Simulation summary

GGA-PBE gives RuGeS (1 0 0) (Pmn2<sub>1</sub>, no. 31) (film thickness 5.9 Å) a mean NN distance of 2.339 Å, an extent of the slab's atomic coordinates along the surface normal of 4.869 Å and a minimum distance between any two atoms of 2.242 Å.
rev-vdW-DF2 gives MnNiP<sub>2</sub>S<sub>6</sub> (C2, no. 5) a maximum spin magnetic moment on a single atom of 4.065 Bohr magnetons.
LDA gives a film, in (001) orientation, of MoPt<sub>2</sub> (with a thickness of about 12 Å) a N(E) within ~0.2 eV of E<sub>F</sub> of 0.849 states/eV per atom.
GGA-PBE predicts that Na<sub>2</sub>ClF (P4/mmm, no. 123) has an atomic volume of 18.7 Å^3/atom.